Simulation summary

[HSE06-D3(BJ)//r2SCAN+rVV10] amorphous Ta2O5 with 4.7 OH per nm², reaction O-H* + HfCpCl3 → O-HfCl3* + CpH (HfCpCl3 = trichloro(cyclopentadienyl)hafnium), 1.27 nm² cell (remark: not checked against measurements; one patch of a glass that a learned potential made; other bonds change too; the slab has a lower form): reaction energy (from the separated reactants to the adsorbed products) = -1.30 eV, reaction energy (from the separated reactants to the separated products) = -0.76 eV, desorption energy of the gaseous product = 0.54 eV
[rev-vdW-DF2] *CNH2 → *NH2 + *C on β-Mo2N(001) (Mo/N-terminated) (remark: not checked against measurements): reaction energy (each species adsorbed separately) = -0.89 eV
[r2SCAN+rVV10//rev-vdW-DF2] fragmentation of adsorbed CCCCC into CCC and C2 adspecies on Si-terminated CoSi2(111) (remark: not checked against measurements; the surface itself rearranges): reaction energy (each species adsorbed separately) = 0.64 eV
[r2SCAN+rVV10] bare WC(0001), ending in W, reaction Hf(NMe2)4 → Hf(NMe2)3* + NMe2* (Hf(NMe2)4 = tetrakis(dimethylamido)hafnium), 0.88 nm² cell (remark: not checked against measurements): reaction energy (from the separated reactants to the adsorbed products) = -3.37 eV
[HSE06-D3(BJ)//r2SCAN+rVV10] amorphous SiO2 with 4.1 OH/nm², reaction O-H* + Hf(NMe2)4 → O-Hf(NMe2)3* + HNMe2 (Hf(NMe2)4 = tetrakis(dimethylamido)hafnium) at a full inhibitor layer of trimethoxy(phenyl)silane (bound by SiPh(OMe)3 + H* → SiC8H11O2* + CH4O; 2.1 per nm²), less one molecule per cell,, in-plane cell area 1.45 nm² (remark: not checked against measurements; one patch of a glass that a learned potential made; the reference layer relaxed to a lower form; the slab has a lower form): reaction energy (from the separated reactants to the adsorbed products) = -2.14 eV, reaction energy (from the separated reactants to the separated products) = -1.61 eV
[r2SCAN+rVV10//rev-vdW-DF2] the reaction CH3CH2CH3* → CH3CH2CH2* + H* on Rh(111) (remark: not checked against measurements; the slab's lower magnetic state isn't used): reaction energy (each species adsorbed separately) = -0.07 eV
[rev-vdW-DF2//r2SCAN+rVV10] OH-terminated a-WO3 (4.1 OH/nm²) as a model for tungsten native oxide, reaction Ru(dmpd)2 → C14H21Ru* + H* (by C-H scission; Ru(dmpd)2 = bis(2,4-dimethylpentadienyl)ruthenium), in-plane cell area 1.46 nm² (remark: not checked against measurements; one patch of a glass that a learned potential made): reaction energy (from the separated reactants to the adsorbed products, with the surface annealed) = 0.61 eV
[ωB97M-V//r2SCAN+rVV10] amorphous HfO2 with 6.7 OH/nm², reaction O-H* + HfCp2Me2 → O-Hf(C5H5)Me2* + CpH (HfCp2Me2 = bis(cyclopentadienyl)dimethylhafnium) at a full inhibitor layer of (dimethylamino)trimethylsilane (bound by SiMe3(NMe2) + H* → SiC3H9* + C2H7N; 2.5 per nm²), less one molecule per cell,, in-plane cell area 1.19 nm² (remark: not checked against measurements; one patch of a glass that a learned potential made): reaction energy (from the separated reactants to the adsorbed products) = -1.28 eV, reaction energy (from the separated reactants to the separated products) = -0.82 eV
[rev-vdW-DF2] reaction Mo((CH3)3CN)(N(CH3)2)2* → Mo((CH3)3CN)(N(CH3)2)* + N(CH3)2* on Si-terminated Mo3Si(110) (remark: this method puts whole depositions too far uphill): reaction energy (each species adsorbed separately) = -0.63 eV
[rev-vdW-DF2] SiCl3CH2CHCH2(ads) → SiCl2CH2CHCH2(ads) + Cl(ads) on Si-terminated PtSi(011) (axes b < a < c) (remark: not checked against measurements): reaction energy (each species adsorbed separately) = -1.04 eV
[rev-vdW-DF2] reaction Mo(CH2CHCH2)Cp(CO)2* + O* → Mo(cyclo[CCHCHCHCH])(CH2CHCH2)(CO)2* + OH* on Mo(321) (remark: this method puts whole depositions too far uphill): reaction energy (each species adsorbed separately) = -0.13 eV
[r2SCAN+rVV10//rev-vdW-DF2] H-transfer step from adsorbed CH2 to the W(110) surface, CH2* → CH* + H* (remark: not checked against measurements): reaction energy (each species adsorbed separately) = -1.08 eV
[optB88-vdW//rev-vdW-DF2] Al(C2H5)3I(a) → Al(C2H5)3(a) + I(a) on Al3Sc(111)-Al/Sc (remark: this method puts whole depositions too far uphill): reaction energy (each species adsorbed separately) = -0.36 eV
[PBE0-D3(BJ) on r2SCAN+rVV10 geometries] hydrogenated amorphous SiCN with 39 atomic percent hydrogen (simulated as Si36N22C28H54), reaction Si-CH3 + HCl → Si-Cl + CH4 of one molecule with one Si-CH3 bond, one representative site: d(Si–C) = 1.87 Å, attacked Si neighbors 4 C, leaving C neighbors 3 H + 1 Si, ∠Si–C–X = 111°, 111°, 112° from this bond (remark: the same calculation in r2SCAN+rVV10 missed its lab check on reaction energies; the glass is a bond-switching model): reaction energy (from the free gas and the empty glass, with the by-product removed to the gas, negative if favourable) = -1.28 eV
[rev-vdW-DF2] reaction Ir(Cp)* + O* → Ir(cyclo[CCHCHCHCH])* + OH* on Ir(111) (remark: this method puts whole depositions too far uphill): reaction energy (each species adsorbed separately) = 0.88 eV
[optB88-vdW//rev-vdW-DF2] Al(CH3)2ClI dissociation into Al(CH3)ClI and CH3 on the Al-terminated (110) surface of γ-TiAl (remark: this method puts whole depositions too far uphill): reaction energy (each species adsorbed separately) = -0.12 eV